## LaCuAl2 (Cmcm)
r²SCAN results
mean La Bader volume: 23.4 Å³
mean Cu Bader volume: 24.8 Å³
mean Al Bader volume: 18.0 Å³

## FeIn2PuO8 (Cmmm)
r2SCAN+U shifted to the HSE06 gap results
refractive index n along [100] at λ = 589 nm: 2.79
index of refraction for b-polarized light (589 nm): 2.45
n (E ∥ c, λ = 589 nm): 3.64

## GaCrSnO6 (P4_2nm)
r2SCAN+U results
ħω_p: 0.23 eV
Fermi-surface rms average of vF: 1.02 ×10⁵ m/s
product of electrical resistivity ρ and carrier mean free path λ: 953 ×10⁻¹⁶ Ω m²
minimum plasma frequency: 0.23 eV
largest principal plasma frequency: 0.24 eV
product of resistivity and electron mean free path along the most favourable axis: 883 ×10⁻¹⁶ Ω m²

## Sc2Co17 (R-3m)
r²SCAN results
μ0M: 1.45 T
spin polarisation P(EF): -63 %

## SrNi2Fe(PO4)3 (Imma)
r2SCAN+U results
ratio of bulk to shear moduli (K/G): 1.86
longitudinal speed of sound: 7.15 km s⁻¹
transverse elastic wave velocity vt: 4.01 km s⁻¹
average speed of sound: 4.46 km s⁻¹
T_Debye: 584 K
minimum phonon thermal conductivity: 1.6 W/(m K)

## NiMn2S4 (C2/m)
r²SCAN results
enthalpy of formation: -0.8 eV per atom

## Mg2RhH5 (P4/nmm)
r²SCAN results
mean Mg Bader volume: 5.8 Å³
mean Rh Bader volume: 22.6 Å³
mean H Bader volume: 7.4 Å³

## MoCrPt6 (P4/mmm)
r²SCAN results
ρ × λ (worst axis): 22.9 ×10⁻¹⁶ Ω m²
spin polarization P of the electric current: 40 %

## Sr2InVO6 (Fm-3m)
r²SCAN results
E(VB) − E(VB−1): 0.00 eV

## Zn3Mn2Ta4O16 (P1)
r2SCAN+U results
mean net atomic charge of Zn from Bader analysis: 1.38 e
mean net atomic charge of Mn from Bader analysis: 1.89 e
mean net atomic charge of Ta from Bader analysis: 3.01 e
mean net atomic charge of O from Bader analysis: -1.25 e

## HgNi2F6 (P-31m)
r2SCAN+U results
shortest Ni–F distance: 2.00 Å
shortest Hg–F distance: 2.32 Å

## Na3AlTe3 (P21/c)
r2SCAN+rVV10 results
conduction-band effective mass along b: 0.88 m_e
electron effective mass perpendicular to the ab plane: 0.89 m_e
electron effective mass along the a axis: 1.7 m_e

## Rh3S8 (R-3)
r²SCAN results
NN S–S separation: 2.08 Å
shortest Rh–S distance: 2.38 Å

## Zr5CuSb3 (P6_3/mcm)
r²SCAN results
reflectivity at 450 nm: 41 %
reflectivity at 550 nm: 51 %
reflectivity at 633 nm: 50 %
reflectivity at 650 nm: 50 %

## Sc4IrPd2Zn (R-3m)
r²SCAN results
shortest Sc–Ir distance: 2.77 Å
shortest Sc–Pd distance: 2.80 Å
shortest Sc–Zn distance: 2.87 Å

## LaMg5Sn2 (Immm)
r²SCAN results
lightness in the CIE L*a*b* color space: 80
a* coordinate in CIELAB color space: 1
yellowness (b*): -4
chroma (C*ab): 5

## CaZr2S4 (Cmcm)
r²SCAN results
partial DOS of Ca 3d states at EF per eV and Ca atom: 0.041
partial DOS of Zr 4d states at EF per eV and Zr atom: 0.98
partial DOS of S 3p states at EF per eV and S atom: 0.085

## TlGeVBr6 (P312)
r2SCAN+U+rVV10 results
calculated electronic band gap: 0.5 eV

## BaMg2FeH8 (P-3m1)
r²SCAN results
E(VB) − E(VB−1): 0.11 eV

## Li (Fm-3m)
r²SCAN results
calculated electronic band gap: 0.0 eV
experiment: Li (phase not stated): band gap = 0 eV (a metal, no gap)

## Ba2RhAgGa (P4/nmm)
r²SCAN results
electron occupation of the 4s subshell per gallium atom: 1.4
Ga 4s-band center vs. EF (occupied states): -6.31 eV
electron occupation of the 4p subshell per gallium atom: 2.4
Ga 4p-band center vs. EF (occupied states): -2.24 eV

## Ba2RhPdSn4 (Amm2)
r²SCAN results
enthalpy of formation: -0.7 eV per atom

## Hf2CoZn (P4/mmm)
r²SCAN results
remark: metallic, and in good metals electrons carry most of the heat
ratio of bulk to shear moduli (K/G): 2.19
longitudinal speed of sound: 4.27 km s⁻¹
transverse elastic wave velocity vt: 2.28 km s⁻¹
average speed of sound: 2.54 km s⁻¹
T_Debye: 295 K
minimum phonon thermal conductivity: 0.75 W/(m K)

## Sc2Au4ZnSn (R-3m)
r²SCAN results
unscreened Drude ħω_p: 4.82 eV
unscreened plasma energy (minimum over polarisation directions): 4.74 eV
lowest plasmon frequency: 12.36 eV
plasmonic quality factor −ε1/ε2 at 633 nm: 0.64
solar absorptivity of the opaque material: 35 %
visible light transmission (VLT) through a 10 nm film: 30 %